hybrid DFT (HSE06) predicts that WNa5O6 [C2/m] has a computed band gap Eg of 0.4 eV. hybrid DFT (HSE06) gives ThBr3Cl [C2/m] a computed band gap Eg of 4.2 eV.